Simulation summary

Calculations on KLaO6Zr2 in #121 (-3.6% biaxial strain in the (001) plane) with SevenNet-l3i5 (machine-learned potential) yield a strain energy of 30.86 meV per atom and an average in-plane stress (tensile positive) of -9.804 GPa.
Calculations on CoFeNi2 in #123 with r2SCAN (remark: doubtful: it includes the strain energy of another functional's geometry) yield a formation energy of -0.11 eV per atom.
Calculations on thenardite (sodium sulphate) (+1.5% biaxial strain in the (001) plane) with HSE06@PBE yield a theoretical bandgap of 7.03 eV.
Experiment gives AlPd (Pm-3m) a density of 7.812 g/cm³ (cubic, phase stable above 1128 K, X-ray) and a = 3.05 Å (CsCl type). With PBEsol, we obtain for B2 AlPd a mass per unit volume of 7.834 g/cc, a mean nearest-neighbour distance of 2.638 Å, a unit-cell parameter a of 3.047 Å and an average Al-site bond length (8 nearest neighbors) of 2.638 Å.